- gas-phase oxidative addition Pt(CH3)2(cod) + SiH4 → PtH(SiH3)(CH3)2(cod), cod: 1,5-cyclooctadiene: PBE0-D3(BJ)//ωB97X-D3(BJ) (remark: the same calculation in ωB97M-V missed its lab check on activation energies) enthalpy of activation at 298 K (singlet pathway, from separated reactants) 51.4 kJ/mol
- fourth intermediate in the aqueous cleavage of the Si-O bond of SiF3-OSi(OH)3 (a cluster model of SiO2) by HO2⁻ (keeping its O-O bond), 3 further explicit waters, etchant at 1 mol/L, associative path; at this point: adduct: B3LYP-D4/C-PCM Si-O bond distance (bond to the leaving group) 1.825 Å